formula, space group, case, method, remark, result
Ta6NbWC4N4, #42, -, PBEsol, -, computed VBM–CBM gap 0.00 eV
intermetallic Ni5AuIn2, #139, on the lattice of CoNi5In2, r2SCAN, -, magnetic moment per atom 0.11 Bohr magnetons per atom
hafnium niobium tin sulfide Hf2NbSnS8, #10, +2% uniaxial strain along [001], HSE06+D3(BJ), -, "average DOS within approximately ±0.4 eV of the Fermi level 0.180 states/eV per atom; E_strained − E_unstrained 3.468 meV atom⁻¹; σ (uniaxial, tension positive) 2.626 GPa"
NbNi3Si2, C2/m, -, r2SCAN, -, average distance from the Nb site to its first coordination shell 2.890 angstrom
Fe2TeS6, #136, -, r2SCAN, -, V/N 19.6 Å³ per atom
stannite Cu2HgSiTe4, I-42m, at 2 GPa, HSE06, -, V/N 27.2 Å³ per atom
intermetallic Ni6IrPt, #123, on the lattice of Rh6IrPt, LDA, -, average DOS within approximately ±0.2 eV of the Fermi level 1.818 states/eV per atom; spin polarization near the Fermi level -58.47 %; maximum site-projected spin moment 0.842 Bohr magnetons
C50H56F4N4O2, #2, -, rMS-RPBEl, doubtful: it includes the strain energy of another functional's geometry, E_form -0.12 eV atom⁻¹
intermetallic NbW5Mo2, #139, -, MS-B86bl, -, computed VBM–CBM gap 0.00 eV
Li2PdAl, F-43m, -, AM05, -, K_0 74 GPa
NbSe2, P63mc, +0.5% uniaxial strain along [11-20], r²SCAN+D3(BJ), -, mean transverse normal strain -0.113 %
manganese cobalt fluoride MnCoF6, #148, -, MACE-MPA-0 (machine-learned potential), not the ground state, arithmetic mean of the Voigt and Reuss shear moduli 32.54 GPa; VRH Young's modulus 75.38 GPa; C11 69.83 GPa; C12 2.23 GPa; C13 28.25 GPa; C33 88.48 GPa
sodium chloride NaCl, #160, on the lattice of AgCl, HLE17, doubtful, direction-averaged hole mass m_h (harmonic mean) 2.853 m_0
Ge8SiC7, #156, -0.8% biaxial strain in the (0001) plane, r²SCAN+rVV10, -, lattice strain perpendicular to the (0001) planes 0.099 %
FrAgSnCl2F4, #5, -0.8% biaxial strain in the (001) plane, r2SCAN, -, "computed direct gap E_g,dir 3.038 eV"
SnGe3Si10, #160, -1% biaxial strain in the (0001) plane, r2SCAN, -, lattice strain perpendicular to the (0001) planes 0.429 %